Simulation summary

Task: estimate the GLLB-SC result for Pb5SnS3Te3 [P3m1] (+2.4% uniaxial strain along [0001]).
Answer: effective mass of electrons 0.20 mₑ

Task: estimate the SCAN result for CaSnC₂O₆ [#148] (+3% biaxial strain in (0001), no Poisson relaxation) (remark: doubtful).
Answer: effective mass of electrons 1.32 mₑ

Task: estimate the HSEsol result for MnPbF6 [P-1] (on the lattice of MnSnF6) (remark: doubtful).
Answer: effective mass of electrons 1.25 mₑ

Q: What does DFT-PBEsol give for lead magnesium selenide (Pb₃MgSe₄) [#166] (+1.5% uniaxial deformation along [11̄00]) (remark: doubtful: the gap is so narrow that the bands may be inverted)?
A: The effective mass of electrons is 0.21 mₑ.

Task: estimate the GLLB-SC result for intermetallic NaSrHgBi [#216].
Answer: effective mass of electrons 0.19 mₑ

Q: What does MS0 give for B2 cesium bromide?
A: The effective mass of electrons is 0.34 mₑ.

Q: What does HISS give for C₄H₁₀F₄GeS₂ [#14] (P = 4.5 GPa)?
A: The effective mass of electrons is 1.62 mₑ.

Q: What does r²SCAN+SOC give for francium palladium fluoride (Fr₂PdF₆) [#225]?
A: The effective mass of electrons is 3.98 mₑ.